DFT results

PET-OMat-S (machine-learned potential) predicts that a neutral Ge vacancy in VWGeSi3 [Amm2] (36-atom cell, from the pure elements) has a formation energy E_f of 1.95 eV.
DFT-PBEsol predicts that neutral antisite nickel on the molybdenum sublattice (NiMo) in MoNi₂Si₂ [P4/mbm, tetragonal] (30-atom cell, from the pure elements) has a formation energy E_f of 0.53 eV.
DFT (r2SCAN) gives ZrTi₆Sb₆ [P6/mmm, hexagonal] a ΔEf of -0.64 eV atom⁻¹.
AM05 gives Mg₃Y₃LuCo₂ [Pm, monoclinic] a density of electronic states g(E) within roughly 0.4 eV on either side of the Fermi level of 0.927 states/eV per atom.
r2SCAN+D3(BJ) gives V₂CdBr₆ [C2/m, monoclinic] (remark: not the ground state) a ΔEf of -1.37 eV atom⁻¹.
r2SCAN+D3(BJ)-ATM predicts that In₂Al₅P₄Sb₃ [Cm, monoclinic] has a ΔEf of -0.40 eV atom⁻¹.
SOGGA gives a neutral hydrogen interstitial defect (Hᵢ) in La₂TiIr₃Si₄ [P4̄m2, tetragonal] (30-atom cell) a density of electronic states g(E) within roughly 0.4 eV on either side of the Fermi level of 0.624 states/eV per atom.
hybrid DFT (HSE06) predicts that YCuAs₂ [I4/mmm, tetragonal] has a density of electronic states g(E) within roughly 0.2 eV on either side of the Fermi level of 0.151 states/eV per atom.
DFT-PBEsol predicts that the (101) surface of Ti5RhSb2 [I4/mcm] (9.2 Å film) has a calculated electronic band gap of 0.00 eV.
DFT (r2SCAN) gives NbS₂H [R3m, rhombohedral] (remark: doubtful: it includes the strain energy of another functional's geometry) a ΔEf of -0.98 eV atom⁻¹.
WC predicts that a neutral Hf vacancy (6-fold site) in Hf2Pd [Fd-3m] (24-atom cell) has a density of electronic states g(E) within roughly 0.4 eV on either side of the Fermi level of 1.169 states/eV per atom.
r2SCAN+SOC predicts that a neutral C interstitial in Mo12PtSi3 [Pmmm] (32-atom cell) has a density of electronic states g(E) within roughly 0.4 eV on either side of the Fermi level of 0.486 states/eV per atom.